Task: estimate the PBEsol result for Nb3N2 (space group R-3c).
Answer: DOS within ~0.2 eV of EF 0.510 states/eV per atom, isotropic shear modulus μ (Hill approximation) 137.9 GPa, Young's modulus E in the Hill approximation 357.7 GPa, C11 476.8 GPa, C12 182.4 GPa and C13 220.5 GPa

Task: estimate the TASK result for the CuHfSc2(110) surface (space group P4/mmm) (8.9 Å slab).
Answer: DOS within ~0.2 eV of EF 0.945 states/eV per atom